Simulation summary

## Ga substituting for Si at the ScSi(010)/Si(001) interface, 1.69×10¹⁴ atoms/cm²
HSE results
remark: the reference site may not be converged; a lone dopant may differ; an idealized interface; the same calculation in r2SCAN failed its lab check
interfacial segregation energy (Si bulk reference): -1.33 eV
E<sub>seg</sub> (relative to bulk ScSi): -0.81 eV
partition energy in ScSi relative to Si: -0.52 eV

## interstitial F at the ScSi(010)/Si(001) interface, 0.42×10¹⁴ atoms/cm²
r²SCAN results
remark: an idealized interface; this method failed its lab check
interfacial segregation energy (Si bulk reference): -2.18 eV
E<sub>seg</sub> (relative to bulk ScSi): 0.08 eV

## abrupt SiO<sub>2</sub>/Si(110) interface containing interstitial chlorine, 1.59×10¹⁴ atoms/cm²
HSE results
remark: another sort of site lies lower; a nearly equal site gives another shift; a lone dopant may differ; an idealized interface; this method failed its lab check
interfacial segregation energy (Si bulk reference): -2.01 eV
ΔV<sub>dopant</sub> (electron energy, SiO<sub>2</sub> − Si): 0.27 eV

## Se substituting for Ge or Si at the interface between Si<sub>0.5</sub>Ge<sub>0.5</sub> and the Ge(001) substrate, 0.78×10¹⁴ atoms/cm²
r²SCAN results
remark: the alloy is an ordered stand-in
interfacial segregation energy (Ge bulk reference): -0.13 eV
E<sub>seg</sub> (relative to bulk Si<sub>0.5</sub>Ge<sub>0.5</sub>): 0.07 eV